Simulation summary

formula; space group; system; experiment; theory; remark; result
Ac₄Cu₂Te₃; #12; (20-3)-oriented surface; -; DFT-r2SCAN; perhaps lowered by a distortion; surface energy 0.5 J/m2
SrLaFeMoO₆; #4; -; -; DFT-r2SCAN; -; volume 12 Å³/atom
Lu₂Hf₂O₇; #40; -; Lu2Hf2O7 (disordered fluorite, Fm-3m): density = 9.4 g/cm³ (approximate value); DFT-HSE06; -; "calculated least direct gap 5.32 eV; density 9.82 g/cm³; energy above competing phases 52 meV/atom"
PaTcTe₆SO₁₆(SO₄)₃; #1; -; -; r2SCAN+rVV10; -; formation energy -1.5 eV/atom